Calculated properties

With LAK on r2SCAN geometries, we obtain for an In atom (bonded to 5 O; 3.49 Å from the defect) at interstitial H (charge +1; as a hydroxyl; nearest metals Ga at 2.3 Å, In at 2.7 Å, In at 2.8 Å, Ga at 2.8 Å and In at 3.0 Å) in glassy InGaZnO₄ (remark: such values missed their lab check, which had only other elements; a learned potential made the glass) a C_Q (e²qQ/h) of ¹¹⁵In of -261 MHz.